| Formula | Space group | System | Theory | Remark | Result |
|---|---|---|---|---|---|
| tetragonal ZrSi5N8 | I-4 | - | GFN1-xTB (tight binding) | doubtful | directionally averaged hole effective mass (harmonic mean) 3.253 m0 |
| tetragonal MgCd6ZnS8 | P-42m | at p = 2 GPa | r²SCAN | - | directionally averaged hole effective mass (harmonic mean) 0.432 m0 |
| α-Mg2C3 | - | ε_biax = -2% in the (001) plane | r²SCAN | doubtful | directionally averaged hole effective mass (harmonic mean) 1.285 m0 |
| tetragonal BaCuSeF | P4/nmm | - | WC | - | directionally averaged hole effective mass (harmonic mean) 0.677 m0 |
| rhombohedral Rb4BeAsP | R3m | - | mTASK | - | directionally averaged hole effective mass (harmonic mean) 2.733 m0 |
| tetragonal Ga2Se2Te | I41md | ε_biax = +1% in the (100) plane | PBEsol | - | directionally averaged hole effective mass (harmonic mean) 0.382 m0; strain energy Es 0.672 meV per atom; mean in-plane stress (negative in compression) 0.501 GPa |
| rhombohedral BaAl2SnO6 | R-3 | in the BaAl2PbO6 lattice | HLE16 | doubtful | directionally averaged hole effective mass (harmonic mean) 2.952 m0 |
| Pb3Zn3Se4Te2 | P3m1 | - | PBEsol | doubtful: the gap is so narrow that the bands may be inverted | directionally averaged hole effective mass (harmonic mean) 0.311 m0 |